Simulation summary

Formula, Symmetry, Functional, Remark, Highest Γ-point phonon frequency [cm^-1]
PtPdTe₂Se₂, P2₁/c, PET-MAD-S 1.6 (machine-learned potential), without LO-TO splitting, 205
NiGaO₃, R3̄, DFT (PBEsol), without LO-TO splitting, 630
Nb₂TiVO₈, Cmmm, CHGNet 0.3.0 (machine-learned potential), without LO-TO splitting, 608
Ti₂Cu₃Si, P6₃/mmc, PET-OMat-S (machine-learned potential), without LO-TO splitting, 398
ScInSe₂, R3̄m, SevenNet-0 (machine-learned potential), without LO-TO splitting, 208
ZrGe₂O₆, P3̄1m, rigid-ion Morse (force field), without LO-TO splitting, 913
InSnSb, R3m, PET-MAD-S 1.6 (machine-learned potential), without LO-TO splitting, 140
Sc₄CN, C2/m, DFT (PBEsol), without LO-TO splitting, 570